Calculated properties

r2SCAN+rVV10 gives Ir substituting for Ca (site 1 of 2) in Ca3V2O8 (space group C2/m) (1 in 12) a net spin magnetic moment per cell of 1 Bohr magnetons and a maximum local spin moment of 0.627 Bohr magnetons.

r2SCAN predicts that Sn-site vanadium in beryllium silver tin sulfide (BeAg2SnS4) (space group I-4, no. 82) (1 out of 4) has a net spin magnetic moment per cell of 1 Bohr magnetons and a maximum local spin moment of 1.064 Bohr magnetons.

rSCAN gives a neutral missing Cd atom (site 1 of 2) in cadmium sulfide (CdS) (space group P6_3mc, no. 186) (32-atom host supercell) a net spin magnetic moment per cell of 1.998 Bohr magnetons and a maximum local spin moment of 0.303 Bohr magnetons.

BEEF-vdW predicts that Al-site Hg in double perovskite Sr2AlTaO6 (1 out of 4) (remark: doubtful) has a net spin magnetic moment per cell of 0.999 Bohr magnetons and a maximum local spin moment of 0.239 Bohr magnetons.

PBEsol predicts that N substituting for S in KGdS2 (space group R-3m) (3.85% N) has a net spin magnetic moment per cell of 90 Bohr magnetons and a maximum local spin moment of 6.923 Bohr magnetons.

r2SCAN+D3(BJ)-ATM predicts that Te-site Nb in Fr4TeO5 (space group I4, no. 79) (1 out of 4) has a net spin magnetic moment per cell of 1 Bohr magnetons.

r2SCAN gives a neutral As vacancy (site 3 of 5) in Ga2Al6As5Sb3 (space group Cm) (32-atom cell) (remark: doubtful) a net spin magnetic moment per cell of 0.333 Bohr magnetons and a maximum local spin moment of 0.062 Bohr magnetons.

PBEsol predicts that Hf-site Sb in tetragonal SrHfO3 (1 out of 6) (remark: doubtful) has a net spin magnetic moment per cell of 0.249 Bohr magnetons and a maximum local spin moment of 0.053 Bohr magnetons.

PBEsol gives a neutral missing Sb atom (site 1 of 2) in Al3As2Sb (space group Pm, no. 6) (48-atom host supercell) a net spin magnetic moment per cell of 1 Bohr magnetons and a maximum local spin moment of 0.148 Bohr magnetons.

optB88-vdW predicts that Cd2Al7GeAs8S2 (space group Cm, no. 8) (distant pair) (remark: doubtful) has a net spin magnetic moment per cell of 0.006 Bohr magnetons.

mBEEF gives Al-site Re (next to 1 N) in Al6C3N2 (space group R-3m, no. 166) (1 out of 24) (remark: doubtful) a net spin magnetic moment per cell of 0.428 Bohr magnetons and a maximum local spin moment of 0.095 Bohr magnetons.

B3PW91 predicts that a neutral Cl vacancy in PdFeCl4 (space group I-4) (24-atom cell) has a net spin magnetic moment per cell of 17 Bohr magnetons and a maximum local spin moment of 3.590 Bohr magnetons.

B1WC predicts that Sn substituting for Re in ReSTe (space group F-43m) (1 in 16) has a net spin magnetic moment per cell of 1 Bohr magnetons and a maximum local spin moment of 0.416 Bohr magnetons.

r2SCAN gives Ga substituting for Sn in Ag2MnSnS4 (space group I-4) (1 in 4) (remark: doubtful) a net spin magnetic moment per cell of 0.000 Bohr magnetons and a maximum local spin moment of 4.217 Bohr magnetons.

BEEF-vdW predicts that Rh-site Ir in Rh-Co-Ni-Al compound RhCo2Ni3Al6 (space group P4mm, no. 99) (1 out of 4) (remark: doubtful) has a net spin magnetic moment per cell of 1.958 Bohr magnetons.

PBEsol predicts that Br-site Se in Tl2PdCl3Br (space group Amm2, no. 38) (1 out of 4) (remark: doubtful) has a net spin magnetic moment per cell of 0.259 Bohr magnetons and a maximum local spin moment of 0.082 Bohr magnetons.

PBEsol+U gives Li-site Pb in lithium manganese oxide (LiMnO2) (space group Fddd, no. 70) (1 out of 8) a net spin magnetic moment per cell of 1 Bohr magnetons and a maximum local spin moment of 3.826 Bohr magnetons.

PBEsol predicts that a neutral C interstitial in Ge5C (space group P-3m1) (36-atom cell) (remark: doubtful) has a net spin magnetic moment per cell of 0.341 Bohr magnetons and a maximum local spin moment of 0.122 Bohr magnetons.

PBEsol predicts that Se substituting for Cl in Cs2AgInCl6 (space group I4/mmm) (1 in 18) has a net spin magnetic moment per cell of 1 Bohr magnetons and a maximum local spin moment of 0.461 Bohr magnetons.

r2SCAN+D4 gives Hg substituting for Ga (site 1 of 3) in monoclinic GaTe (space group C2/m) (1 in 18) (remark: doubtful) a net spin magnetic moment per cell of 0.251 Bohr magnetons and a maximum local spin moment of 0.031 Bohr magnetons.

TM predicts that Al-site Ni in CaTi2O4-type MgAl2O4 (1 out of 20) has a net spin magnetic moment per cell of 1 Bohr magnetons and a maximum local spin moment of 0.800 Bohr magnetons.

r2SCAN gives a neutral missing In atom (site 2 of 2) in Li2In2SiS6 (space group Cc, no. 9) (44-atom host supercell) a net spin magnetic moment per cell of 1 Bohr magnetons and a maximum local spin moment of 0.409 Bohr magnetons.

r2SCAN predicts that B-site Si in Mg3BN3 (space group P4/mmm, no. 123) (1 out of 8) (remark: doubtful) has a net spin magnetic moment per cell of 0.333 Bohr magnetons and a maximum local spin moment of 0.120 Bohr magnetons.

LDA predicts that a neutral missing S atom (site 3 of 3) in Hf2Zr2S3Se5 (space group P1, no. 1) (24-atom host supercell) (remark: doubtful: the moment doesn't fit the electron count, so bands are partly filled on this k-mesh) has a net spin magnetic moment per cell of 0.651 Bohr magnetons and a maximum local spin moment of 0.201 Bohr magnetons.